Mn5Pt in Cmmm, No. 65 by PBEsol (remark: doubtful) -> volume per atom 11.8 A^3/atom
HfCuZn2 in F-43m, No. 216 by TM -> volume per atom 14.6 A^3/atom
AuGaTe2 in I-42d, No. 122 by PET-MAD-S 1.6 (machine-learned potential) -> volume per atom 30.0 A^3/atom
LaCu2Zn2B in P4/mmm by r2SCAN -> volume per atom 15.8 A^3/atom